First-principles data

Calculations on one adsorbed Ti atom on an Ir(100) substrate with r²SCAN+rVV10 (remark: this method missed its lab check on barriers) yield an E_a for hopping along the fast-diffusion direction of 1.021 eV and an activation energy for adatom exchange with a surface atom of 1.602 eV.

Calculations on Ge+Ce co-substituted Hf0.5Zr0.5O2 with the tetragonal P42/nmc structure (cation-site fractions: 3.12% Ge, 3.12% Ce) (stress-free, one quasi-random Hf15Zr15GeCeO64 cell) with HSE06 on r²SCAN+rVV10 geometries (remark: not checked against measurements) yield an E_HOMO − E_HOMO(polar Pca2_1 phase), anion-aligned of -0.13 eV and a CBM relative to the polar Pca21 phase's CBM, anion-aligned of 0.08 eV.

With DFT-r2SCAN, we obtain for Zn-site Sc in zinc-blende ZnS (F-43m) (charge +1, atom: Zn with 4 S at 2.31 to 2.38 Å, 3.9 Å from the defect) a QTAIM atomic charge of Zn in the ground state of 0.94 e and a Bader charge difference Δq of Zn (defective minus pristine crystal) of 0.00 e.

Calculations on Ta on Hf's site next to interstitial H in HfO2 (Pca21) (charge -1, spin 1/2, about C1 symmetry, nucleus: O with 3 Hf at 2.08 to 2.45 Å, 1 H at 2.09 Å and 1 Ta at 2.20 Å, 2.2 Å from the atom with the most spin) with DD-PBE0 on HSE06 geometries (remark: the electron may be partly the host's own) yield an isotropic hyperfine interaction with the oxygen-17 nucleus of 0.23 MHz, a ¹⁷O anisotropic HFCC A_aniso (A∥ = A_iso + 2A_aniso) of -4.32 MHz, an oxygen-17 quadrupole coupling constant (QCC) of -1.58 MHz and a ∫(ρ↑ − ρ↓) dV over the atom's Voronoi cell of 0.040 electrons.

Calculations on the aqueous cleavage of the Si-Si bond of Si(NH2)3-SiH3 (a cluster model of silicon-rich nitride) by water (3 further explicit waters, in pure water, associative path) with DLPNO-CCSD(T)/CBS//B3LYP-D4 plus ωB97M-V/SMD solvation (remark: this method missed its lab check) yield a product-complex free energy at 25 °C, referenced to the free reactants of -118.9 kJ mol⁻¹.

Calculations on the band of the Si-H stretch of SiH bonded to B, two Si and Sn (one mode per cell) at the reacting site after the step BH3(g) → BH2* + H* (at the two atoms of one dimer (bare Si and bare Sn)) on adsorbate-free Si(001)-(2x1) (2.4 nm² cell) with rev-vdW-DF2 (remark: the product may have lower forms) yield a harmonic vibrational frequency of 1990 cm⁻¹.

With harmonic transition-state theory on r²SCAN+rVV10//rev-vdW-DF2, we obtain for H2* → 2 H* on Al/Ir-terminated IrAl(110) with 11.7 H atoms per nm² preadsorbed (1.02 nm² cell) (remark: the same calculation in rev-vdW-DF2 missed its lab check on clean surfaces' barriers) a log10 k_fwd (s⁻¹) at 200 °C of 0.4, a log10 k_fwd (s⁻¹) at 300 °C of 1.9, a log10 k_fwd (s⁻¹) at 400 °C of 3.0, a base-10 logarithm of the per-site reverse rate constant in s⁻¹ at 300 °C and unit coverages of -6.3 and a log10 γ (reaction probability per gas-phase collision with the surface, no blocking by the layer, 300 °C) of -9.8.

With r²SCAN+rVV10, we obtain for a Cl atom (bonded to Si, and to 3 Ta of the surface) of intact adsorbed SiMe3Cl on uncovered (110) face of tantalum (coverage 0.81 per nm²) (remark: at best metastable, as a reacted form is lower) a length of the Cl–Si bond of 2.25 Å, a shortest Cl–Ta bond length to the surface of 2.66 Å, a maximum bond length r_max(Cl–Ta_surf) of 2.68 Å and a z coordinate relative to the highest non-hydrogen atom of the slab without adsorbate of 2.0 Å.

Calculations on the O atom (of those within 4 Å) whose 1s level changes most at an O vacancy (charge +2) in non-crystalline In-Zn oxide of metal composition In:Zn = 1:5 with r²SCAN with half a core hole (remark: such values missed their lab check; a learned potential made the glass; some sites aren't minima in HSE06; some sites include a lasting rearrangement of the glass) yield a ⟨E_onset⟩ of the O K edge (mean of 25 sites, σ_abs = 0.25 Mb, broadening 1 eV, aligned to exp. ZnO peak) of 531.49 eV, an onset energy E_onset of the O K absorption edge at 0.25 Mb (smallest of 25 site values, 1 eV broadening, calibrated against the measured ZnO peak) of 529.83 eV, a maximum O K-edge absorption onset over 25 sites (cross-section threshold 0.25 Mb, 1 eV broadening, calibrated to the measured ZnO peak) of 532.09 eV, a SD (1σ) of the O K-edge XANES onset energy over 25 sites of 0.47 eV, a site-averaged oxygen K-edge X-ray absorption onset for the 3 atoms bound to 2 indium and 2 zinc (taken at 0.25 Mb after 1 eV broadening and calibration to the experimental peak of ZnO) of 531.28 eV and a site-averaged oxygen K-edge X-ray absorption onset for the 11 atoms bound to 1 indium and 3 zinc (taken at 0.25 Mb after 1 eV broadening and calibration to the experimental peak of ZnO) of 531.33 eV.

Calculations on the band of the Si-O stretch of OH bonded to Si (mixed with the motion of the slab's own bonds; the lower in wavenumber of 2 such; one mode per cell) at the reacting site before the step Al-O-H* + Hf(NMe2)4 → Al-O-Hf(NMe2)3* + HNMe2 (earlier: AlMe3 monomer binds at O-H and loses Me as CH4, then H2O replaces the grafted group's Me with OH, releasing CH4 (twice)) on (101)-oriented alpha-cristobalite SiO2 with 4.9 Q3 Si-OH surface sites per nm² (1.6 nm² cell) with rev-vdW-DF2 (remark: not checked against measurements) yield an infrared intensity per cell for polarization perpendicular to the surface of 9.2 km/mol.

Calculations on the reaction Sc(Me-amd)Cp2* → Sc(cyclo[CCHCHCHCH])(Me-amd)(Cp)* + H* on Al/Sc-terminated Al3Sc(111) precovered with 15.3 Al per nm² (2.03 nm² cell, Me-amd: N,N'-dimethylacetamidinate) with rev-vdW-DF2 (remark: this method missed its lab check on clean surfaces' barriers; the surface itself rearranges; the layer rearranges into a higher form than its reference, and a lower one may exist; the barrier may be too low, as DFT didn't follow the whole path; only an estimate, as no saddle converged) yield an activation energy (E_a) relative to the adsorbed reactant state of 0.73 eV and a transition-state energy relative to the gas-phase reactant of -0.24 eV.

Calculations on a surface Ga atom (bonded to 3 O, and to Zn of the adsorbate; 0.1 Å below the adsorbate-free surface's top heavy atom) beside reacted ZnEt2 (split into C2H5Zn (on Ga and O) and C2H5 (on Ga)) on bare (010) face of beta-Ga2O3 (coverage 0.73 per nm²) with HSE06 ΔSCF on r²SCAN+rVV10 geometries (remark: its lab check passed, but had no case like this; the surface is metastable, as it has a lower form; other products may be lower) yield a gallium 2p3/2 core-electron binding energy shift (ΔCEBE) from the same level in the substrate of 0.15 eV.

Calculations on wurtzite AlN alloyed with Ca and Si at 16.7% and 16.7% of the cation sites, respectively ((0001) film at -3% biaxial strain, one quasi-random Al32Ca8Si8N48 cell, uniform polarization reversal through the layered hexagonal structure) with DFT-PBEsol (remark: not checked against measurements) yield an activation barrier for ferroelectric switching of 574.9 meV per formula unit, a total energy change on polarization reversal with the dopant configuration frozen of -10.1 meV per formula unit and a switched charge density along c divided by two (P_s) of 141.1 μC cm⁻².

Calculations on a surface Ta atom (bonded to 5 N, and to S of the adsorbate; 0.6 Å below the adsorbate-free surface's top heavy atom) beside intact adsorbed BuSH on adsorbate-free cubic-phase TaN(100) with structural distortion (coverage 0.65 per nm²) with r²SCAN+rVV10 (remark: the thin slab distorts; the surface is metastable, as it has a lower form) yield a length of the shortest tantalum–nitrogen bond of 2.19 Å, a Ta-N bond length (max) of 2.33 Å and a Ta(surface)-S(adsorbate) bond distance of 2.63 Å.

With r²SCAN ΔSCF on r²SCAN+rVV10 geometries, we obtain for a surface N atom (bonded to 2 Ti; accepting an H bond from O; level with the adsorbate-free surface's top heavy atom) beside reacted O3 (split into HO2 (with H from the slab, on Ti) and O (on Ti)) on NH/TiN(111) (1 ML, bulk-continuation N sites) (coverage 1.08 per nm²) (remark: its lab check passed, but had no case like this; an idealized termination; other products may be lower) a N 1s binding energy (referenced to the Fermi level, calibrated to one measured line) of 395.33 eV, a nitrogen 1s core-electron binding energy shift (ΔCEBE) from the same level in the substrate of -1.89 eV, an initial-state N 1s chemical shift referenced to the substrate signal of -1.96 eV and a final-state relaxation term in BE(N 1s) − BE(substrate N 1s) of 0.07 eV.

With DFT-PBEsol, we obtain for Zr-site Ta in rock-salt ZrN (Fm-3m) (remark: not checked against measurements) a principal value of the isotropic elastic dipole tensor, P (positive = expansive) of -5.3 eV.

With RPBE ΔSCF on r²SCAN+rVV10 geometries, we obtain for a surface Al atom (bonded to 9 Al, and to F of the adsorbate; 0.3 Å above the adsorbate-free surface's top heavy atom) beside reacted SF6 (split into F3S (with no bond to the surface) and 3 × F (on Al)) on uncovered (111) face of aluminum (coverage 0.91 per nm²) (remark: its lab check passed, but had no case like this; other products may be lower) an Al 2p3/2 binding energy (referenced to the Fermi level, calibrated to one measured line) of 72.99 eV and an aluminum 2p3/2 core-electron binding energy shift (ΔCEBE) from the same level in the substrate of 0.34 eV.

With TASK on r²SCAN geometries, we obtain for crystalline InAlP2 (P-4m2) with 3.4×10²⁰ cm⁻³ of Cd impurities at 3.12% Al-site occupancy (ordered alloy, periodic array of neutral dopants, at the undoped r2SCAN lattice, no spin-orbit coupling) (remark: the same calculation in HSE06 missed its lab check) an optical effective mass of holes m*_opt of 0.615 m0 and an intraband plasma frequency of 0.873 eV.

With HSE06 on r²SCAN geometries, we obtain for substitutional In on the Ga site at a perfect basal ⟨a⟩ screw dislocation in GaN (P63mc) (Burgers vector 1/3⟨11-20⟩, line along ⟨11-20⟩, core structure: shuffle set, in the middle of a six-membered ring, one defect per 12.7 Å of line) (remark: the same calculation in r2SCAN missed its lab check in Si) a binding energy to the dislocation in charge state 0 (positive = attractive) of 0.78 eV.

Calculations on H at an interstitial site adjacent to La-site Sr in rhombohedral LaAlO3 (in its lowest form at each charge) with DFT-HSE06 (remark: rough, as the host's stress is far from linear; depends on the cell's size; not checked against measurements) yield a V_rel (q = +1, E_F = VBM) of 4.5 Å³ and a relaxation volume for q = +1, E_F at the CBM of 3.0 Å³.

Calculations on intact adsorbed AlCl3 on OH/H-terminated AlN(10-10) (one OH on each top-layer Al, one H on each top-layer N) (coverage 1.08 per nm²) with r²SCAN on r²SCAN+rVV10 geometries (remark: the surface is metastable, as it has a lower form; a bond of the surface opens) yield a change in vacuum level on adsorption (after minus before) of 1.31 eV.

Calculations on an O atom (bonded to 2 Ga and 1 Zn; 3.22 Å from the defect) at interstitial H (charge -1; as a hydroxyl; nearest metals Ga at 2.5 Å, Zn at 2.5 Å, Ga at 2.5 Å, Ga at 2.7 Å and Ga at 2.8 Å) in amorphous Ga-Zn oxide (Ga:Zn = 2:1) with HSE06 on r²SCAN geometries (remark: such values missed their lab check; a learned potential made the glass; metals trap two of the electrons) yield a C_Q(¹⁷O) of 5.64 MHz.

Calculations on the reaction Si-C + HCl → Si-Cl + H-C of one molecule with one Si-C bond in amorphous SiOCN with 11 at.% H (Si40O40N18C10H14 model) (at one 1.98 Å bond picked for a low product, with the attacked Si bonded to 2 O, 1 N and 1 C, and the leaving C to 2 H and 2 Si at angles of 97°, 109° and 140° to the bond) with transition-state theory on r²SCAN+rVV10 (remark: not checked against measurements; the glass is a bond-switching model; other bonds change too; may be several orders of magnitude too high; no tunnelling or back reaction) yield a base-10 logarithm of the unimolecular rate constant in s⁻¹ for reaction of the pre-reactive complex at 25 °C of -18.0 and a base-10 logarithm of the per-bond reaction rate in s⁻¹ under equilibrium with the gas phase (p = 1 bar, T = 25 °C) of -18.0.

Calculations on the decomposition of surface-bound CHCCCH to 2 surface-bound CHC fragments on the Rh(100) facet with r²SCAN+rVV10//rev-vdW-DF2 (remark: not checked against measurements) yield a ΔE_rxn (species adsorbed separately) of -0.38 eV.

Calculations on Hf-site La adjacent to O-site F in ordered Hf0.5Zr0.5O2 (Pc) (polar orthorhombic phase, Hf and Zr in alternate (001) planes, charge -1, spin 1/2, on the O site with 1 Hf and 2 Zr at a mean 2.11 Å, about C1 symmetry, nucleus: Zr with 6 O at 2.10 to 2.40 Å and 1 F at 2.16 Å, with the most spin) with DFT-HSE06 (remark: hardly checked against measurements for such a metal; the orbital term is left out, and may be large; the isotropic part lacks core polarization) yield a Zr-91 spin-dipolar hyperfine constant A_dip (A∥ = A_iso + 2A_dip) of -13.5 MHz.

With DFT-HSE06, we obtain for Ti-site Cu in rutile TiO2 (P42/mnm) (net spin 4 μB at charge +1 and 3 μB at charge 0) (remark: the same atoms are lower as another defect; depends on the cell's size; such values missed their lab check) a ħω_eff, charge state q = +1, along the +1/0 configuration coordinate of 27 meV, a ΔE_rel at q = 0, initial geometry q = +1 of 1.18 eV, a S (q = 0, from the q = +1 geometry) of 33, a ħω_eff, charge state q = 0, along the +1/0 configuration coordinate of 30 meV and a photoluminescence linewidth at 0 K for recombination of a conduction-band electron with the defect in charge state +1 of 0.48 eV.

With PBE0-D3(BJ)/SMD//B3LYP-D4 with no outer waters, we obtain for the aqueous equilibrium [Cu(H2O)6]²⁺ + C6H12NO4⁻ ⇌ [Cu(C6H12NO4)(H2O)2]⁺ + 4 H2O (ligand, in any protonation state: bicinate) (remark: the same calculation in ωB97M-V/SMD missed its lab check; the method's mean absolute error on like measurements is 10.0 log units) a common logarithm of the equilibrium binding constant at 25 °C of 22.8.

Calculations on R3m InGaZnO4 with 11.1% of the In atoms replaced by La (1.4×10²¹ cm⁻³) (crystal with Ga and Zn in separate layers, periodic array of neutral dopants, at the undoped r2SCAN lattice, no spin-orbit coupling) with TASK on r²SCAN geometries (remark: not checked against measurements) yield a VBM energy of the doped crystal relative to the pristine VBM, after alignment at the host cores of 0.010 eV, a spectral weight P_Km(k) of the valence band edge state of 98 %, a La share of the VB edge of 0.1 %, a ΔE_C on doping (host-core aligned) of 0.164 eV, a conduction-band-edge spectral weight after doping of 93 % and a La contribution to the conduction band minimum of 0.4 %.

Calculations on tetragonal (P42/nmc) HfO2 with Y on 6.25% of the cation sites and compensating vacancies on 1.56% of the O sites (clamped to the polar phase's (001) plane at -1% biaxial strain, in its own lowest orientation, one quasi-random Hf30Y2O63 cell) with HSE06 on r²SCAN+rVV10 geometries (remark: not checked against measurements) yield a calculated energy band gap (counting any defect levels) of 6.04 eV.

Calculations on Si-site Ge adjacent to Si-site B in β-Si3N4 (P63/m) (charge 0, spin 1/2, about Cs symmetry, nucleus: Ge with 4 N at 1.81 to 1.89 Å, part of the defect, 1.89 Å from the atom with the most spin) with DD-PBE0 on HSE06 geometries (remark: the isotropic part lacks core polarization) yield an isotropic component of the germanium-73 hyperfine tensor of 14.7 MHz and a ⁷³Ge dipolar hyperfine constant T (A∥ = a_iso + 2T) of 0.61 MHz.

With DFT-r2SCAN, we obtain for V_O in a-Ga-Zn-O (Ga:Zn = 1:5) (150-atom sample no. 6, Fermi level at the conduction band minimum, against ½O2) (remark: a learned potential made the glass; not checked against measurements) a formation energy E^f[X^q] of the lowest-energy site, q = +2 of 1.98 eV.

With r²SCAN with HSE06 band edges + a polaron self-interaction correction, we obtain for Mg-site Ba in ordered Mg0.5Zn0.5O (Pmc21) (an ordered alloy) (remark: the host's gap may be too narrow) a (0/+1) thermodynamic transition level above the valence band edge of 0.57 eV and a (0/+1) thermodynamic transition level below the conduction band edge of 3.30 eV.